{"compound": "TiCu3S4", "space_group": "P-43m", "method": "r2SCAN+rVV10", "remark": "the magnetic order is undecided", "net magnetic moment μ [μB/atom]": 0.10}
{"compound": "BiTlCs2F6", "space_group": "Fm-3m", "method": "DFT (r2SCAN)", "net magnetic moment μ [μB/atom]": 0.00}
{"compound": "AlAu2Ti2", "space_group": "I4/mmm", "method": "DFT (PBEsol)", "net magnetic moment μ [μB/atom]": 0.00}
{"compound": "Ta4BC3", "space_group": "Cmcm", "method": "r2SCAN+rVV10", "net magnetic moment μ [μB/atom]": 0.00}